Within RPBE, a 5-atom Sn cluster on bare TaC(100) (lowest form found, unreacted with the surface) (remark: the same calculation in r2SCAN+rVV10 missed its lab check; a larger cell may hold a lower, longer shape) is found to have an island binding energy per atom with respect to well-separated adatoms (> 0 if bound) of 0.04 eV, a binding energy of one atom to the rest of the adsorbed cluster, relative to an isolated adatom (positive if bound) of 0.03 eV, an Eb/n relative to isolated gas-phase atoms (positive = bound) of 2.90 eV and a binding energy relative to separate adsorbed clusters of 3 and 2 atoms (positive if bound) of -0.11 eV.
Within r2SCAN+rVV10, a 6-atom Mn cluster on bare β-Mo2N(001) (lowest form found, unreacted with the surface) (remark: this method missed its lab check; rests on an intact structure that is metastable against reacting with the surface; the slab's magnetism may be an artefact) is found to have an island binding energy per atom with respect to well-separated adatoms (> 0 if bound) of 0.48 eV, a binding energy of one atom to the rest of the adsorbed cluster, relative to an isolated adatom (positive if bound) of 0.66 eV, an Eb/n relative to isolated gas-phase atoms (positive = bound) of 3.33 eV, a binding energy relative to separate adsorbed clusters of 4 and 2 atoms (positive if bound) of 0.88 eV and a binding energy relative to separate adsorbed clusters of 3 and 3 atoms (positive if bound) of 1.20 eV.
a 6-atom Sn cluster on Ru(0001), with a full layer of H in fcc hollows (lowest form found, unreacted with the surface) was studied in RPBE (remark: the same calculation in r2SCAN+rVV10 missed its lab check; includes the adatoms' reaction with the surface's H; a larger cell may hold a lower, longer shape; rests on an intact structure that is metastable against reacting with the surface), where its island binding energy per atom with respect to well-separated adatoms (> 0 if bound) equals -0.17 eV and its binding energy of one atom to the rest of the adsorbed cluster, relative to an isolated adatom (positive if bound) equals -0.88 eV.
a supported Sb_6 cluster on hydroxylated α-Al2O3(0001) at a bridging-OH density of 15.3 nm⁻² (most stable configuration found, no reaction with the surface) was studied in r2SCAN+rVV10 (remark: this method missed its lab check), where its island binding energy per atom with respect to well-separated adatoms (> 0 if bound) equals 1.91 eV, its binding energy of one atom to the rest of the adsorbed cluster, relative to an isolated adatom (positive if bound) equals 2.36 eV, its Eb/n relative to isolated gas-phase atoms (positive = bound) equals 2.36 eV, its binding energy relative to separate adsorbed clusters of 4 and 2 atoms (positive if bound) equals 1.04 eV and its binding energy relative to separate adsorbed clusters of 3 and 3 atoms (positive if bound) equals 1.84 eV.
Rh2 adsorbed on clean wurtzite ZnO(10-10) (most stable configuration found, no reaction with the surface) was studied in r2SCAN+rVV10 (remark: this method missed its lab check; the intact adatom is only metastable; rests on an intact structure that is metastable against reacting with the surface), where its island binding energy per atom with respect to well-separated adatoms (> 0 if bound) equals 0.82 eV and its binding energy of one atom to the rest of the adsorbed cluster, relative to an isolated adatom (positive if bound) equals 1.63 eV.
Within r2SCAN+rVV10, the clean GaN(10-10) surface with an adsorbed Nb_4 cluster (most stable configuration found, no reaction with the surface) (remark: this method missed its lab check; the intact adatom is only metastable; the flat form isn't level) is found to have an island binding energy per atom with respect to well-separated adatoms (> 0 if bound) of 0.50 eV and a binding energy of one atom to the rest of the adsorbed cluster, relative to an isolated adatom (positive if bound) of 0.97 eV.
the clean NiAl(110) surface with an adsorbed Re_4 cluster (most stable configuration found, no reaction with the surface) was studied in RPBE (remark: the same calculation in r2SCAN+rVV10 missed its lab check), where its island binding energy per atom with respect to well-separated adatoms (> 0 if bound) equals 1.72 eV, its binding energy of one atom to the rest of the adsorbed cluster, relative to an isolated adatom (positive if bound) equals 3.10 eV, its E_form per atom (vs. bulk metal) equals 1.97 eV, its Eb/n relative to isolated gas-phase atoms (positive = bound) equals 5.07 eV and its binding energy relative to separate adsorbed clusters of 2 and 2 atoms (positive if bound) equals 3.70 eV.
Within rev-vdW-DF2, In_2/β-Si3N4(10-10) with surface NH2 and NH densities of 4.5 and 4.5 nm⁻², respectively (most stable configuration found, no reaction with the surface) (remark: the same calculation in r2SCAN+rVV10 missed its lab check) is found to have an island binding energy per atom with respect to well-separated adatoms (> 0 if bound) of 0.37 eV, a binding energy of one atom to the rest of the adsorbed cluster, relative to an isolated adatom (positive if bound) of 0.75 eV and an Eb/n relative to isolated gas-phase atoms (positive = bound) of 1.16 eV.
2-atom Mn cluster on the Pt(111) surface (most stable configuration found, no reaction with the surface) was studied in r2SCAN+rVV10 (remark: this method missed its lab check; the program warned about an electronic state), where its island binding energy per atom with respect to well-separated adatoms (> 0 if bound) equals -0.09 eV, its binding energy of one atom to the rest of the adsorbed cluster, relative to an isolated adatom (positive if bound) equals -0.18 eV and its Eb/n relative to isolated gas-phase atoms (positive = bound) equals 4.18 eV.
Within PBEsol, Pd_6 on clean rutile TiO2(110) (most stable configuration found, no reaction with the surface) (remark: the same calculation in r2SCAN+rVV10 missed its lab check; depends on the slab's thickness) is found to have an island binding energy per atom with respect to well-separated adatoms (> 0 if bound) of 1.10 eV, a binding energy of one atom to the rest of the adsorbed cluster, relative to an isolated adatom (positive if bound) of 1.02 eV, an E_form per atom (vs. bulk metal) of 1.48 eV, an Eb/n relative to isolated gas-phase atoms (positive = bound) of 2.96 eV, a binding energy relative to separate adsorbed clusters of 4 and 2 atoms (positive if bound) of 1.97 eV and a binding energy relative to separate adsorbed clusters of 3 and 3 atoms (positive if bound) of 2.49 eV.